| Crystal | System | Method | Remark | Segregation energy from the film's middle (negative if favorable) [eV per In] |
|---|---|---|---|---|
| substrate-free film of 6 cation layers cut parallel to (101̄0) from a wurtzite-type AlN crystal (P63mc) | dopants in the surface cation layer: 1 In for Al in a bare 3×2 cell of 92 Å² | r2SCAN on r2SCAN+rVV10 geometries | the same calculation in r2SCAN+rVV10 missed its lab check | -0.756 |